Computed values

r2SCAN predicts that an O atom (bonded to 1 In, 1 Ga and 1 Zn; 2.92 Å from the defect) at an O vacancy (charge +2; the missing O was bonded to 2 In, 1 Ga and 1 Zn; nearest metals Zn at 2.2 Å, In at 2.5 Å, In at 2.6 Å, Ga at 3.0 Å and Ga at 3.3 Å) in InGaZnO4 in a low-density amorphous state at 5.53 g/cm³ (remark: not checked against measurements; a learned potential made the glass; includes a lasting rearrangement of the glass; without the cell's charged background, about 0.2 eV higher per unit of positive charge; with the core hole its sign may differ) has an O 1s binding energy shift without final-state effects, relative to the O average in the defect-free film of 0.01 eV and an O 1s BE shift (initial state only, same atom, defective minus pristine) of 0.26 eV.
r2SCAN gives an O atom (bonded to 3 In and 1 Ga; 3.19 Å from the defect) at an O vacancy (charge +2; the missing O was bonded to 2 In and 1 Ga; nearest metals In at 2.0 Å, In at 2.4 Å, Ga at 2.6 Å, Ga at 3.0 Å and Ga at 3.4 Å) in a-InGaZnO (In:Ga:Zn = 3:2:1) (remark: not checked against measurements; a learned potential made the glass; without the cell's charged background, about 0.2 eV higher per unit of positive charge; with the core hole its sign may differ) an O 1s binding energy shift without final-state effects, relative to the O average in the defect-free film of 0.30 eV and an O 1s BE shift (initial state only, same atom, defective minus pristine) of 0.15 eV.
r2SCAN gives an O atom (bonded to 3 In and 1 Zn; 3.22 Å from the defect) at an O vacancy (charge +2; the missing O was bonded to 1 In and 2 Ga; nearest metals Ga at 2.6 Å, In at 2.7 Å, Ga at 2.8 Å, Zn at 3.3 Å and Ga at 3.3 Å) in a-InGaZnO (In:Ga:Zn = 2:1:2) (remark: not checked against measurements; a learned potential made the glass; without the cell's charged background, about 0.2 eV higher per unit of positive charge; with the core hole its sign may differ) an O 1s binding energy shift without final-state effects, relative to the O average in the defect-free film of 0.03 eV and an O 1s BE shift (initial state only, same atom, defective minus pristine) of 0.02 eV.
r2SCAN predicts that an O atom (bonded to 1 Ga and 3 Zn; 3.96 Å from the defect) at an O vacancy holding one H (charge -1; as H on metal; the missing O was bonded to 1 In, 1 Ga and 2 Zn; nearest metals Zn at 1.6 Å, In at 1.6 Å, Zn at 2.1 Å, Zn at 2.4 Å and Ga at 2.9 Å) in a-InGaZnO (In:Ga:Zn = 1:1:4) (remark: not checked against measurements; a learned potential made the glass; it may ionize in a larger cell; metals trap two of the electrons, and in HSE06 such forms are almost never as stable as charge +1; without the cell's charged background, about 0.2 eV higher per unit of positive charge; with the core hole its sign may differ) has an O 1s binding energy shift without final-state effects, relative to the O average in the defect-free film of 0.67 eV and an O 1s BE shift (initial state only, same atom, defective minus pristine) of 0.00 eV.